Calculated properties

amorphous mixed oxide of indium, gallium and zinc in the atomic proportions 10:1:1, In atom (bonded to 5 O; to 4 O without the defect; 3.14 Å from the defect) at an O vacancy with one H 2.3 Å away (charge -1; as H on metal; the missing O was bonded to 3 In; the metals nearest to the vacant site are In at 1.5 Å, In at 1.9 Å, In at 2.3 Å, In at 3.1 Å and In at 3.5 Å)
functional: HSE06 on r2SCAN geometries
remark: such values missed their lab check, which had only other elements; a learned potential made the glass; it may ionize in a larger cell; metals trap two of the electrons, and in HSE06 such forms are almost never as stable as charge +1
¹¹⁵In NQCC (C_Q): 269 MHz

trigonal yttrium oxyfluoride, Gd at the Y position (Gd$_{Y}$)
functional: DD-RSH-CAM
remark: the carriers may be the host's own; a charge may not be stable; a further charge may be stable
minimum stable charge state: -2 e

low-cristobalite SiO$_2$(101) carrying 4.9 single silanol (≡Si–OH) sites per nm², etch step (*O)SiF(CH3)2 + HF(g) + NH3(g) → *OH + NH3(g) + SiF2(CH3)2(g) (HF breaking the last Si-O back bond, with NH3 as the proton's relay), simulation box with 1.63 nm² in-plane area
functional: r2SCAN+rVV10
remark: not checked against measurements; a proton is already shared or passed in the adsorbed state
total adsorption energy of the two co-adsorbed reactants (negative for exothermic adsorption): -1.86 eV

second TS in the oxidation of the Si-Ge linkage of the Si(OH)F$_2$-GeH$_3$ SiGe cluster by anionic HO$_2$⁻ in aqueous solution, 3 further explicit waters, etchant at 1 mol/L, multistep oxidation; at this point: Ge-O forms, Si-Ge breaks, O-O breaks and H transfer
functional: ωB97M-V/SMD//B3LYP-D4
bond order (Wiberg) of the Si–Ge linkage to the departing fragment: 0.60
IAO charge on the central Si atom: 1.75 e
leaving-germanium IAO charge: 0.08 e

amorphous ternary oxide containing indium and gallium in a mole ratio of 1 to 5, Ga atom (neighbours O at 1.85, 1.85 and 1.85 Å; nearest metal Ga at 2.78 Å; 1.99 Å from the defect) with the most spin in its sphere at an O vacancy (charge +1; the missing O was bonded to 3 Ga; nearest metals Ga at 1.9 Å, Ga at 2.0 Å, Ga at 2.4 Å, Ga at 2.9 Å and In at 3.7 Å)
functional: LAK on r2SCAN geometries
remark: not checked against measurements; a learned potential made the glass; the isotropic part lacks core polarization; this form is never the stable one in HSE06
Fermi contact term of the ⁶⁹Ga nucleus: 1299 MHz
⁶⁹Ga hyperfine tensor principal component with the smallest absolute value: 1239 MHz
intermediate-magnitude ⁶⁹Ga A-tensor principal component: 1242 MHz
⁶⁹Ga hyperfine principal value (largest in magnitude): 1414 MHz

tetragonal SrTiO$_3$(001) surface with SrO termination, bare to begin with, plus 0.8 adsorbed HBr per nm², periodic surface cell, 1.21 nm² in area
functional: r2SCAN+rVV10
number of cleaved back bonds in the supercell: 0

4H-silicon carbide (space group P6$_3$mc), Al–Cl defect pair (Al$_{Si}$–Cl$_{C}$), energetically preferred configuration in each charge state
functional: r²SCAN
remark: not checked against measurements
relaxation volume for q = +1, E$_F$ at the VBM: 14.0 Å^3
relaxation volume in charge state +1 with the Fermi level at the conduction band minimum: 14.3 Å^3
dE_f/dε_∥ ((001) biaxial strain, tension positive, charge state +1, E$_F$ = E$_{VBM}$): -450 meV/%
strain derivative of the defect formation energy for uniaxial stress along [100] (tensile strain positive), charge state +1, E$_F$ at the VBM, minimum over defect orientations: -187 meV/%
strain coefficient of the formation energy (tension positive) for uniaxial loading along [100] with free lateral relaxation, most positive over orientations, charge +1, Fermi level at E$_V$: -166 meV/%

amorphous mixed oxide of indium, gallium and zinc in the atomic proportions 1:2:1, Zn atom (neighbours O at 1.92, 1.93 and 2.06 Å; H at 1.65 Å; nearest metal Zn at 2.92 Å; 1.65 Å from the defect) at interstitial H (charge -1; as H on metal; nearest metals Zn at 1.6 Å, Ga at 1.8 Å, Ga at 2.6 Å, Ga at 3.2 Å and In at 3.2 Å)
functional: r²SCAN
remark: such values missed their lab check; a learned potential made the glass; usually not the lowest form at this charge; includes a lasting rearrangement of the glass
electric quadrupole interaction constant C_Q(⁶⁷Zn): 27.9 MHz
η$_Q$: 0.60

bromellite (beryllium oxide), Cr hopping between interstitial positions, path: the lowest for long-range travel, charge 0
functional: r²SCAN
remark: a rival form or path lies close; the supercell may bias an open shell's anisotropy; not checked against measurements
migration barrier at a hydrostatic volumetric strain of -1.5%: 1.662 eV
migration barrier at a hydrostatic volumetric strain of +1.5%: 1.586 eV
hopping barrier for (001) biaxial strain of -2%: 2.175 eV
hopping barrier for (001) biaxial strain of +2%: 1.158 eV
minimum hopping barrier among orientations at ε = -1% under uniaxial stress σ ∥ [100]: 1.583 eV
minimum hopping barrier among orientations at ε = +1% under uniaxial stress σ ∥ [100]: 1.465 eV

the reaction SiC(CH3)(NCH3)2* → Me-amd* + Si* on Ni(111), Me-amd: N,N'-dimethylacetamidinate
functional: rev-vdW-DF2
remark: this method missed its lab check; the saddle has no imaginary mode on a rigid slab
energy barrier for the surface reaction from the adsorbed initial state: 0.08 eV

conversion of Ir(acac)(CO)$_2$* to co-adsorbed Ir(CO)$_2$* and acac* on Ir(211) covered beforehand with 7.7 NH per nm², 1.82 nm² cell, acac: acetylacetonate
functional: optB88-vdW//rev-vdW-DF2
remark: the same calculation in rev-vdW-DF2 missed its lab check on clean surfaces' barriers; it may split as it lands
energy barrier for the surface reaction from the adsorbed initial state: 0.28 eV

normal spinel magnesium aluminate, interstitial Pd atom (Pd$_{i}$)
functional: HSE
remark: a lower state may be missing; this method missed its lab check on levels
no-phonon line energy for hole trapping by the defect in charge state 0: 4.06 eV
Franck–Condon shift for hole capture at charge 0: 1.50 eV
average phonon energy for hole capture in charge state 0: 62 meV
classical barrier height E$_b$ for nonradiative h⁺ capture at q = 0: 1.08 eV
peak emission energy E$_{em}$ for hole capture at charge 0 (if radiative): 2.55 eV
full width at half maximum of the emission band at room temperature for hole capture at charge 0: 0.79 eV

abstraction reaction MoCl$_4$ + SiCl$_3$ → MoCl$_3$ + SiCl$_4$ in the gas phase
functional: r2SCAN-D4//ωB97X-D3(BJ)
remark: the same calculation in ωB97M-V missed its lab check on transition metals' reaction enthalpies
ΔH$_{rxn}$ at 298 K: -92.3 kJ/mol

gas-phase oxygen transfer MoCp(CO)(NO) + N2O → MoOCp(CO)(NO) + N2
functional: ωB97X-D3(BJ) (ωB97X-V for some structures)
298 K reaction entropy at 1 bar: 3.1 J/(mol K)
zero-point energy correction to the reaction enthalpy: -8.7 kJ/mol

c-indium oxide, F–vacancy defect pair (F$_{O}$–v$_{In}$), 6-fold O-coordinated In site, mean distance 2.19 Å, total magnetic moment 2 μB for q = +2 and 1 μB for q = +1
functional: HISS
remark: the same atoms are lower as another defect
generalised configuration coordinate offset ΔQ between the +2 and +1 charge states: 3.08 amu^½ Å
largest shift in atomic position between the relaxed +2 and +1 charge states: 0.17 Å

Si (space group Fd-3m), interstitial F at the 90° Shockley partial, Burgers vector 1/6⟨112⟩, line along ⟨110⟩, glide plane (111), core structure: glide set, with the single-period reconstruction, one defect per 15.4 Å of line
functional: dielectric-dependent r2SCAN hybrid on r2SCAN geometries
remark: the same calculation in r2SCAN missed its lab check; the clean core has a lower form, which was corrected for
defect–dislocation binding energy for q = +1, positive for attraction: 0.83 eV

hydrogenated amorphous silicon carbon nitride (SiCN:H) with 21 at.% H (model composition Si$_{46}$N$_{32}$C$_{26}$H$_{28}$), reaction Si-H + HCl → Si-Cl + H2 of one molecule with one Si-H bond, lowest value found among bonds of this type
functional: r2SCAN on r2SCAN+rVV10 geometries
remark: barely checked against measurements; the glass is a bond-switching model; this glass's gap and easiest reactions may be those of defects; probably about 0.2 eV too low, to judge by coupled cluster on molecules
transition-state energy relative to the gas-phase molecule and pristine glass: 1.09 eV

HfO2 (space group Pca21), Mg on Hf's site next to Sc on Hf's site, charge 0, spin 1/2, about C1 symmetry, nucleus: O with 2 Hf at 2.12 to 2.16 Å and 1 Mg at 2.43 Å, with the most spin
functional: PBEsol on HSE06 geometries
remark: a lower, rearranged state exists; the electron may be partly the host's own
isotropic ¹⁷O hyperfine constant A$_{iso}$: -22.4 MHz
anisotropic part b of the ¹⁷O hyperfine interaction (A∥ = a$_{iso}$ + 2b): -86.9 MHz
¹⁷O quadrupole coupling constant: -9.35 MHz
Voronoi atomic spin population ρ: 0.582 electrons

a single Ta adatom at a B step (with a triangular microfacet) of Rh(111)
functional: GGA-PBEsol
remark: the same calculation in r2SCAN+rVV10 missed its lab check on metal adatoms; one such structure, met by chance
adsorption energy of the atom from vacuum, after it has incorporated into or reconstructed the surface: -9.979 eV

amorphous In-Ga oxide (In:Ga = 1:1), O atom (neighbours In at 2.05 Å (which has 4 O), In at 2.28 Å (6 O), In at 2.29 Å (6 O), In at 2.56 Å (7 O); 3.61 Å from the defect) at an O vacancy holding two H (charge 0; as two H on metals; the missing O was bonded to 3 In and 1 Ga; nearest metals In at 1.9 Å, In at 2.1 Å, Ga at 2.4 Å, In at 2.5 Å and In at 3.9 Å)
functional: r2SCAN ΔSCF
remark: not checked against measurements; a learned potential made the glass
core-electron binding energy shift ΔCEBE of O 1s from the O mean in the defect-free film: -0.42 eV

amorphous ternary oxide containing indium and zinc in a mole ratio of 2 to 1, In atom (bonded to 6 O; to 5 O without the defect; 3.71 Å from the defect) at an O vacancy holding one H (charge -1; as H on metal; the missing O was bonded to 3 In; nearest metals In at 1.7 Å, In at 1.9 Å, In at 2.2 Å, In at 3.3 Å and In at 3.7 Å)
functional: LAK on r2SCAN geometries
remark: such values missed their lab check, which had only other elements; a learned potential made the glass; it may ionize in a larger cell; metals trap two of the electrons, and in HSE06 such forms are almost never as stable as charge +1
¹¹⁵In NQCC (C_Q): -270 MHz

shorted ferroelectric capacitor with P4mm PbZr$_{0.5}$Ti$_{0.5}$O$_3$(001) meeting the terminal Co plane of CoAl(001) at both interfaces, 17 cation planes thick, ending in PbO, ordered alloy, CsCl-type CoAl strained to fit the film, abrupt single-domain model
functional: r2SCAN+rVV10
remark: not checked against measurements
lower principal epitaxial strain of the electrode on the film (tensile positive): 0.1 %
max. principal electrode strain for lattice matching to the film (tensile > 0): 0.1 %

reaction of the HF$_2$⁻ anion with MoO$_2$(OH)–OMoO$_2$OH (model compound for MoO$_3$) that cleaves the Mo–O linkage in water, 3 added explicit waters, c(etchant) = 1 mol/L, via initial addition of the new group to the metal
functional: ωB97M-V/C-PCM//B3LYP-D4
remark: this method missed its lab check; includes the metal's uptake of water; the metal may hold too few waters; forms with a further bridge, which can be much lower, were left out
G(reactant complex) − G(separated reactants) at 25 °C: -42.6 kJ/mol
free-energy difference at 25 °C (first intermediate, with the bond intact and a non-water entering group attached to the metal, minus separated reactants): -50.0 kJ/mol
ΔG(separated reactants → Mo-O cleavage TS3) at 25 °C: -42.2 kJ/mol

zinc-blende ZnS (space group F$\bar{4}$3m), interstitial K atom (K$_{i}$), μ$_i$ = μ$_i$(pure element) for every species
functional: rev-vdW-DF2 with HSE06 band edges
remark: a lower state may be missing; not checked against measurements
midgap formation energy: 2.15 eV
most stable charge state with the Fermi level at midgap: 1 e

gaseous BiI2, name: bismuth diiodide
functional: binary-encounter-Bethe (BEB) theory on G0W0 levels//ωB97X-D3(BJ)
remark: not checked against measurements
electron kinetic energy at the ionisation cross-section peak (E$_{peak}$): 50 eV

gas-phase ligand exchange between RuOF$_4$ and SiCl$_4$ to form RuOClF$_3$ and SiCl$_3$F
functional: CCSD(T)//ωB97X-D3(BJ)
remark: not checked against measurements; its basis overbinds saddles with such heavy atoms, so the barrier is probably too low
activation enthalpy at 298 K relative to the separated reactants on the singlet surface: 51.4 kJ/mol

gas-phase insertion Si(CH3)3(N(CH3)2) + GeH2 → CH3GeH2Si(CH3)2N(CH3)CH3
functional: ωB97X-D3(BJ)
r(Si–C) of the reacting bond in the first reactant: 1.87 Å
Mayer bond order of the reacting Si-C bond in the first reactant: 1.13
Si Hirshfeld charge (first reactant): 0.41 e

the reactant complex of the gas-phase protolysis Sc(MeCp)3 + HCOOH → Sc(HCOO)(MeCp)2 + MeCpH, singlet; MeCpH: 1-methylcyclopentadiene
functional: ωB97X-D3(BJ)
hydrogen–carbon distance for the bond that the reaction forms: 1.83 Å
Mayer bond index of the H-C bond that the reaction creates: 0.17

excess Ga atom in non-crystalline Ir$_{45}$Ta$_{55}$, initially placed in the largest voids and relaxed, averaged over sites
functional: PBEsol on r2SCAN geometries
remark: not checked against measurements; a learned potential made the glass
solution energy relative to bulk Ga: -0.35 eV
E$_{sol}$ at the saddle point of the easiest hop, referenced to bulk Ga: 1.07 eV

PSG with a cation fraction P/(P + Si) of 1/9 (model Si$_{32}$P$_4$O$_{74}$), reaction Si-O + CH3OH → Si-OCH3 + H-O of one molecule with one Si-O bond, site selected as typical, Si–O distance 1.62 Å, first shell of 4 O for the attacked Si and 2 Si for the leaving O, Si–O–Si = 131°
functional: transition-state theory on r2SCAN+rVV10
remark: not checked against measurements; the glass is a bond-switching model; no tunnelling or back reaction
log10 of the frequency factor in s⁻¹ at 900 °C, zero-point term included: 13.2

amorphous mixed oxide of indium, gallium and zinc in the atomic proportions 1:3:6, O atom (of those within 4 Å) whose 1s level changes most at an O vacancy (charge +2)
functional: r2SCAN with half a core hole
remark: such values missed their lab check; a learned potential made the glass; some sites aren't minima in HSE06; most sites include a lasting rearrangement of the glass
centre of gravity of the oxygen K-edge absorption spectrum in the range 528–548 eV (broadened by 1 eV, calibrated to the experimental ZnO peak), mean for the 3 sites with 1 Ga and 2 Zn nearest neighbours: 539.11 eV
centre of gravity of the oxygen K-edge absorption spectrum in the range 528–548 eV (broadened by 1 eV, calibrated to the experimental ZnO peak), mean for the 6 sites with 1 Ga and 3 Zn nearest neighbours: 538.83 eV
center of gravity of the O K-edge absorption from 528 to 548 eV (mean of the 4 sites coordinated to 1 In, 1 Ga and 1 Zn, with 1 eV broadening, energy scale calibrated to the measured ZnO peak): 538.74 eV
center of gravity of the O K-edge absorption from 528 to 548 eV (mean of the 7 sites coordinated to 1 In, 1 Ga and 2 Zn, with 1 eV broadening, energy scale calibrated to the measured ZnO peak): 538.78 eV
centre of gravity of the oxygen K-edge absorption spectrum in the range 528–548 eV (broadened by 1 eV, calibrated to the experimental ZnO peak), mean for the 3 sites with 1 In and 3 Zn nearest neighbours: 538.82 eV
mean O K-edge centroid energy for O bonded to 4 Zn (3 sites, 528–548 eV window, 1 eV broadening, calibrated against the experimental ZnO peak): 538.80 eV

Ti (space group P63/mmc), Ir migration by the interstitial mechanism
functional: r²SCAN
remark: this method missed its lab check
maximum saddle-point energy along the path, referenced to the guest atom on a substitutional site: 1.80 eV